First-principles data

monoclinic Fe5CoGe6 (P2/m) by r²SCAN+rVV10 => N(E) within ~0.4 eV of EF 0.645 states/eV per atom, spin polarisation in the vicinity of the Fermi level -19.36 %, maximum local spin moment 2.383 μB